Calculated properties

clean (001)-oriented monoclinic HfO₂ surface, C atom (bonded to H and 2 C) of intact adsorbed hexafluoroacetylacetone (enol), surface concentration Γ = 0.95 nm⁻²; r2SCAN on r2SCAN+rVV10 geometries (remark: the surface is metastable, as it has a lower form; at best metastable, as a reacted form is lower; a bond of the surface opens); Bader effective charge of carbon in the ground state -0.05 e; Bader charge of C with the core hole (hole charge included) -1.22 e; change in adsorbate Bader electron population from the ground state to the core-hole state (overestimates electron transfer) 0.23
hydroxylated wurtzite ZnO(0001) surface with 5.6 OH per nm² in bridge sites, C atom (in CHO; bonded to H and O, and to O of the surface) of reacted HCOOH (split into OH (on Zn) and CHO (on O and Zn)), surface concentration Γ = 0.92 nm⁻²; r2SCAN on r2SCAN+rVV10 geometries (remark: the slab has an unscreened polarization field; other products may be lower); Bader effective charge of carbon in the ground state 1.67 e
clean Si₀.₅Ge₀.₅(100)-p(2×2) with buckled dimers, C atom (bonded to 2 F and C, and to Ge of the surface) of intact adsorbed hexafluorobutadiene, surface concentration Γ = 0.82 nm⁻²; r2SCAN on r2SCAN+rVV10 geometries (remark: one random arrangement of the alloy); Bader effective charge of carbon in the ground state 0.94 e; Bader charge of C with the core hole (hole charge included) 0.16 e; change in adsorbate Bader electron population from the ground state to the core-hole state (overestimates electron transfer) 0.49
surface-hydroxylated m-ZrO₂(1̄11) (4.5 OH_br/nm²), C atom (bonded to 3 H and C) of intact adsorbed BuSH, surface concentration Γ = 0.75 nm⁻²; r2SCAN on r2SCAN+rVV10 geometries (remark: at best metastable, as a reacted form is lower; a bond of the surface opens); Bader effective charge of carbon in the ground state 0.01 e; Bader charge of C with the core hole (hole charge included) -1.11 e; change in adsorbate Bader electron population from the ground state to the core-hole state (overestimates electron transfer) 0.08
bare Si(100) p(2×2) surface with tilted dimers, C atom (in C12H29N3Ta; bonded to N and 3 C) of reacted Ta(NtBu)(NEt2)3 (split into C12H29N3Ta (on Si) and C4H10N (on Si)), surface concentration Γ = 0.42 nm⁻²; r2SCAN on r2SCAN+rVV10 geometries (remark: other products may be lower); Bader effective charge of carbon in the ground state 0.38 e; Bader charge of C with the core hole (hole charge included) -0.70 e; change in adsorbate Bader electron population from the ground state to the core-hole state (overestimates electron transfer) 0.29
MoC (molybdenum monocarbide) (space group P6̄m2), WC-type; r2SCAN; Bader charge of C on the site beside 6 Mo -1.31 e; Bader charge of Mo on the site beside 6 C 1.31 e
Au (gold) (space group Fm3̄m), C interstitial at the (111) coherent twin boundary; r2SCAN (VASP); net atomic charge of C from Bader analysis, lowest-energy site in the fault -0.3 e; minimum C–Au separation for the most stable site within the fault 2.031 Å; Q_Bader(C), far from the fault -0.3 e; shortest C–Au bond length far from the fault 2.034 Å; relaxation volume at a bulk-like site far from the fault plane 13.8 Å3
bare (111)-oriented iridium surface, C atom (in C5H4; bonded to H and 2 C, and to Ir of the surface; C-C 1.42 to 1.48 Å, C-surface Ir 2.32 Å; one of 2 alike) of the adsorbed product of the step C5H5* → C5H4* + H* (earlier: Cp is adsorbed alone), surface concentration Γ = 0.98 nm⁻²; r2SCAN on r2SCAN+rVV10 geometries (remark: the product may have lower forms); Bader effective charge of carbon in the ground state -0.10 e; Bader charge of C with the core hole (hole charge included) -1.18 e; change in adsorbate Bader electron population from the ground state to the core-hole state (overestimates electron transfer) 0.87
bare (101̄0) face of beta-Si₃N₄, C atom (bonded to 3 H and O) of intact adsorbed MeOH, surface concentration Γ = 0.76 nm⁻²; r2SCAN on r2SCAN+rVV10 geometries (remark: less sure, as electrons probably drifted into a level that the hole pulls down); Bader charge of C with the core hole (hole charge included) -0.65 e; change in adsorbate Bader electron population from the ground state to the core-hole state (overestimates electron transfer) 0.19
bare (111)-oriented platinum surface, C atom (in C2H5Zn; bonded to 3 H and C) of the adsorbed product of the step ZnEt2 → ZnEt* + Et*, surface concentration Γ = 0.94 nm⁻²; r2SCAN on r2SCAN+rVV10 geometries (remark: the program warned about the relaxation's electronic state; the product may have lower forms); Bader effective charge of carbon in the ground state 0.00 e; Bader charge of C with the core hole (hole charge included) -1.08 e; change in adsorbate Bader electron population from the ground state to the core-hole state (overestimates electron transfer) 0.48
low-cristobalite SiO₂ (101) facet terminated by single silanols at 4.9/nm², C atom (in C4H12NO3Si; bonded to H, N, O and C) of the adsorbed product of the step O-SiH2(NEt2)* + O3 → O-SiH2(NEtCHMe-OOOH)* (earlier: SiH2(NEt2)2 binds at O-H and loses NEt2 as HNEt2), surface concentration Γ = 0.61 nm⁻²; r2SCAN on r2SCAN+rVV10 geometries (remark: the product may have lower forms); Bader effective charge of carbon in the ground state 0.80 e; Bader charge of C with the core hole (hole charge included) -0.31 e; change in adsorbate Bader electron population from the ground state to the core-hole state (overestimates electron transfer) 0.08
bare (100)-oriented copper surface, C atom (in CH3; bonded to 3 H, and to 2 Cu of the surface) of the adsorbed product of the step AlMe3 → AlMe2* + Me*, surface concentration Γ = 0.99 nm⁻²; r2SCAN on r2SCAN+rVV10 geometries (remark: the product may have lower forms); Bader effective charge of carbon in the ground state -0.40 e; Bader charge of C with the core hole (hole charge included) -1.19 e; change in adsorbate Bader electron population from the ground state to the core-hole state (overestimates electron transfer) 0.64
bare (111)-oriented palladium surface, C atom (in C2H5; bonded to 2 H and C, and to Pd of the surface; one of 2 alike) of reacted GaEt3 (split into C2H5Ga (on Pd) and 2 × C2H5 (on Pd)), surface concentration Γ = 0.95 nm⁻²; r2SCAN on r2SCAN+rVV10 geometries (remark: other products may be lower); Bader effective charge of carbon in the ground state -0.07 e; Bader charge of C with the core hole (hole charge included) -1.05 e; change in adsorbate Bader electron population from the ground state to the core-hole state (overestimates electron transfer) 0.85; range (max − min) of C 1s shifts over like atoms in the initial-state approximation 0.06 eV
bare (110)-oriented molybdenum surface, C atom (in C8H20N2Si; bonded to 2 H, N and C; C-N 1.46 Å, C-C 1.52 Å; one of 2 alike) of reacted SiH2(NEt2)2 (split into C8H21N2Si (on Mo) and H (on Mo)), surface concentration Γ = 0.65 nm⁻²; r2SCAN on r2SCAN+rVV10 geometries (remark: other products may be lower); Bader effective charge of carbon in the ground state 0.44 e; Bader charge of C with the core hole (hole charge included) -0.73 e; change in adsorbate Bader electron population from the ground state to the core-hole state (overestimates electron transfer) 0.46; range (max − min) of C 1s shifts over like atoms in the initial-state approximation 0.26 eV
TiN(111) with a full NH adlayer extending the nitrogen sublattice, C atom (bonded to 3 H and Al; one of 2 alike) of intact adsorbed AlMe2Cl, surface concentration Γ = 1.08 nm⁻²; r2SCAN on r2SCAN+rVV10 geometries (remark: an idealized termination; a bond of the surface opens); Bader effective charge of carbon in the ground state -0.67 e
clean GaN(101̄0) surface, C atom (in CH3; bonded to 3 H, and to Ga of the surface) of reacted SiHMe3 (split into C2H7Si (on N) and CH3 (on Ga)), surface concentration Γ = 1.01 nm⁻²; r2SCAN on r2SCAN+rVV10 geometries (remark: other products may be lower); Bader effective charge of carbon in the ground state -0.40 e; Bader charge of C with the core hole (hole charge included) -1.23 e; change in adsorbate Bader electron population from the ground state to the core-hole state (overestimates electron transfer) 0.37